Simulation summary

| crystal | symmetry | system | theory | remark | result |
|---|---|---|---|---|---|
| Cs3AuI2 | I4/mmm | - | hybrid DFT (HSE06) | - | length of lattice vector a 5.466 angstrom; lattice constant c 23.10 angstrom; crystal density 4.088 g/cm3; mean nearest-neighbour distance 3.814 angstrom |
| BaAgAl3 | I4mm | - | PET-OMAD-S (machine-learned potential) | - | elastic stiffness coefficient c44 41.44 GPa; Poisson's ratio (Voigt–Reuss–Hill average) 0.275; polycrystalline longitudinal sound velocity 4.456 km/s; transverse elastic wave velocity in the polycrystal 2.482 km/s; Debye temperature ΘD from the average sound velocity 290.6 K |
| ZrPt7 | Fm-3m | - | TM | - | electronic density of states near the Fermi level (within about 0.2 eV) 0.981 states/eV per atom |
| Cu2ZnSiSSe3 | Cm | - | DFT (r2SCAN) | - | atomic volume 20 Å3/atom |
| InGa2P3 | I-4m2 | +3% biaxial strain in the (001) plane, other dimensions held | DFT (PBEsol) | - | theoretical bandgap 0.8 eV |
| Pt3S4Se2 | P3m1 | - | rVV10 | - | E_form -0.4 eV/atom |
| Li3ClI2 | Imm2 | - | DFT (PBEsol) | without LO-TO splitting | highest Γ-point phonon frequency 361 1/cm |
| FrAu2CuSe2 | C2/m | -1% uniaxial strain along [010] | DFT (PBEsol) | - | static relative permittivity 9 |
| RuPSe | P2_1/c | - | GLLB-SC | - | theoretical bandgap 0.4 eV |
| V7Ir | I4/mmm | - | hybrid DFT (HSE06) | - | electronic density of states near the Fermi level (within about 0.2 eV) 0.655 states/eV per atom |
| IrPdCuAl | F-43m | +1% uniaxial strain along [110] | MACE-MPA-0 (machine-learned potential) | without LO-TO splitting | highest Γ-point phonon frequency 260 1/cm |
| Ca2AuAg | P4/mmm | - | MACE-MPA-0 (machine-learned potential) | - | elastic stiffness coefficient c44 21.14 GPa; Poisson's ratio (Voigt–Reuss–Hill average) 0.279; polycrystalline longitudinal sound velocity 3.145 km/s; transverse elastic wave velocity in the polycrystal 1.741 km/s; Debye temperature ΘD from the average sound velocity 197.8 K |